Computed values

With r2SCAN+rVV10, we obtain for C20H10F10 (space group P-1) a b-axis electron effective mass of 2.0 mₑ and an effective electron mass at 21° to the [101] direction of 38 mₑ.